crystal; space group; case; method; mean distance to the nearest neighbour [Å]; distance between the film's outermost nuclei [Å]; shortest distance between two atoms [Å]
rock-salt ZrN; Fm-3m; (110) surface, 13.0 Å film; PBE; 2.230; 11.20; 2.161
WMo2Ni2; C2/m; (100) surface, 15.9 Å film; PBE; 2.575; 14.49; 2.522
NiAgCu2; P4mm; (110) surface, 3.8 Å film; r2SCAN; 2.424; 2.129; 2.334
MoP; P-6m2; (11-20) surface, 4.8 Å film; LDA; 2.380; 3.646; 2.321